Computed values

tetragonal DyPt2Ge2 [No. 139]; r2SCAN+rVV10; plasma frequency maximized over polarization directions: 6.06 eV; range of the plasma energy ħω_p over all directions (highest minus lowest): 1.24 eV
tetragonal LaZrPt [No. 129]; r2SCAN+D4; plasma frequency maximized over polarization directions: 4.38 eV; ρλ product: 13.7 10⁻¹⁶ Ω m²; minimum ρλ over the transport axes: 12.6 10⁻¹⁶ Ω m²; resistivity × electron MFP, worst axis: 14.4 10⁻¹⁶ Ω m²
trigonal SbTe2 [No. 164]; r2SCAN+D4; plasma frequency maximized over polarization directions: 4.57 eV; ρλ product: 16.0 10⁻¹⁶ Ω m²; minimum ρλ over the transport axes: 15.1 10⁻¹⁶ Ω m²; resistivity × electron MFP, worst axis: 16.5 10⁻¹⁶ Ω m²
tetragonal TlCuSe2 [No. 122]; r2SCAN+rVV10; plasma frequency maximized over polarization directions: 0.28 eV
1T-TiTe2; r2SCAN+D4; plasma frequency maximized over polarization directions: 2.96 eV; ρλ product: 32.7 10⁻¹⁶ Ω m²; minimum ρλ over the transport axes: 25.6 10⁻¹⁶ Ω m²; resistivity × electron MFP, worst axis: 72.6 10⁻¹⁶ Ω m²
tetragonal HoCu2Ge2 [No. 139]; r2SCAN+rVV10; plasma frequency maximized over polarization directions: 4.96 eV; range of the plasma energy ħω_p over all directions (highest minus lowest): 0.63 eV
tetragonal CeRu2Ge2 [No. 139]; r2SCAN+rVV10; plasma frequency maximized over polarization directions: 4.53 eV; range of the plasma energy ħω_p over all directions (highest minus lowest): 2.03 eV